Simulation summary

HISS run on regular network Zn-O bond near the interface of a-InGaZn₄O₇ with an a-Al₂O₃ overlayer, 0.2 Å into the amorphous Al2O3 from interface 1, total charge 0, reaction: among the atoms of Zn-O + HF, a step that breaks Zn-O, O-H, O-Al, Al-O, Al-O, Al-O, Al-O and F-H and forms Ga-O, O-Al, O-Al, O-Al, Al-O, Al-F, Al-O, Al-O, Al-O, Al-F, Al-O and O-H (remark: one path at one site in one model; a more direct path may be much lower; an end point may not be fully relaxed; may include a change elsewhere in the stack; more than one step, with one saddle converged; the path dips below its start; not checked against measurements) finished: forward barrier = 0.21 eV
HISS run on a regular O atom near the interface of amorphous SiO2 on amorphous InGaZnO4 (model 2), 0.5 Å into the amorphous InGaZnO4 from interface 2, total charge +1, reaction: O-H → H on another O, sought towards the channel's middle (remark: one path at one site in one model; not checked against measurements) finished: forward barrier = 0.00 eV, reverse barrier = 0.20 eV, reaction energy (final less initial state) = -0.20 eV
HISS run on an O vacancy near the interface of amorphous HfO2 on amorphous SiO2, 1.2 Å into the amorphous HfO2 from interface 1, total charge 0, reaction: the O vacancy + H2 → 2 H on its cations (remark: one path at one site in one model; the H2 is bound to the site; may include a change elsewhere in the stack; not checked against measurements) finished: forward barrier = 0.21 eV, reverse barrier = 2.17 eV, reaction energy (final less initial state) = -1.96 eV
HISS run on a Si dangling bond (backed by two Si and one O) near the interface of HfO2/SiO2 on Si(001), 0.5 Å into the Si from interface 4, the lower (001) face of Si against SiO2, total charge +1, reaction: Si-H + H in a bond of the channel → bare Si + H2 (remark: one path at one site in one model; the same calculation in HSE06 missed its lab check) finished: forward barrier = 1.40 eV, reverse barrier = 0.93 eV, reaction energy (final less initial state) = 0.47 eV
HISS run on O vacancy near the amorphous HfO₂/amorphous InGa₃Zn₂O₈ interface, 6.3 Å into the amorphous InGa3Zn2O8 from interface 2, total charge +2, reaction: H in the O vacancy + H on a nearby anion → the vacancy + H2 (remark: one path at one site in one model; an end point may not be fully relaxed; may include a change elsewhere in the stack; not checked against measurements) finished: forward barrier = 2.53 eV, reverse barrier = 0.27 eV, reaction energy (final less initial state) = 2.26 eV
HISS run on regular Si-O bond near the interface of Si4O5N2 on Si(001), 0.7 Å into the Si from interface 1, total charge 0, reaction: Si-O + HF → Si-F + H-O (remark: one path at one site in one model; not checked against measurements) finished: forward barrier = 0.43 eV, reverse barrier = 1.67 eV, reaction energy (final less initial state) = -1.24 eV
HISS run on O vacancy near the amorphous Al₂O₃/amorphous InGaZnO₄ interface, 1.4 Å into the amorphous Al2O3 from interface 2, total charge 0, reaction: the O vacancy + H2 → 2 H on its cations (remark: one path at one site in one model; not checked against measurements) finished: forward barrier = 1.40 eV, reverse barrier = 2.24 eV, reaction energy (final less initial state) = -0.84 eV
hybrid DFT (HSE06) run on SiO₂ layer on Si(001), Si dangling bond (backed by three Si, a model of the Pb1 centre) near the interface, 0.6 Å into the Si from interface 2, total charge 0, reaction: Si-H → bare Si + H in a nearby bond (remark: one path at one site in one model; this method missed its lab check) finished: forward barrier = 2.64 eV, reverse barrier = 0.67 eV, reaction energy (final less initial state) = 1.97 eV